Calculated properties

When Sn3SiGe5C9 (P31m) is calculated with SevenNet-0 (machine-learned potential), the mixing enthalpy with respect to P3m1 SnSi$_{2}$C$_{3}$ and P3m1 SnGe$_{2}$C$_{3}$ is -0.969 meV/atom.

We ran RPBE on a (10-10) film of CdSe (about 15 Å thick, with S for the outermost Se) and found that its calculated band gap is 1.30 eV.

When the (100) surface of TaW (Cmmm) (9.6 Å film) is calculated with r²SCAN, the mean distance to the closest neighbouring atom is 2.703 angstrom, the slab thickness between the outermost nuclei is 7.933 angstrom and the shortest interatomic distance is 2.640 angstrom.

When Ni$_{3}$Ta (Pmmn, No. 59) is calculated with SevenNet-l3i5 (machine-learned potential), the formation energy from the elements is -0.38 eV per atom.

We ran PET-OMat-S (machine-learned potential) on an aluminum atom occupying a silicon lattice site (Al$_{Si}$) (site 1 of 5) in W$_{3}$GeSi$_{5}$ (Cm, No. 8) (1 out of 15) and found that its energy of substitution is 0.09 eV.

We ran GFN1-xTB (tight binding) on Al$_{6}$P$_{4}$SbAs (Cm, No. 8) and found that its VRH shear modulus G is 33.28 GPa, its polycrystalline Young's modulus (Hill) is 86.17 GPa and its maximum zone-centre phonon frequency ω$_{max}$ of the modelled cell is 417.8 cm⁻¹.

When neutral interstitial bromine (Br$_{i}$) in CsGeBr$_{2}$I (Pm, No. 6) (30-site supercell, all Δμ = 0 relative to the elemental phases) is calculated with GGA-PBE (remark: doubtful: it includes the strain energy of another functional's geometry), the formation enthalpy is 0.05 eV.

When a phosphorus atom occupying an oxygen lattice site (P$_{O}$) (site 1 of 6) in Al$_{3}$GaO$_{6}$ (Cm, No. 8) (1 out of 18) is calculated with r2SCAN+D3(BJ), the net spin magnetization integrated over the cell is 1 Bohr magnetons and the maximum local spin moment is 0.298 Bohr magnetons.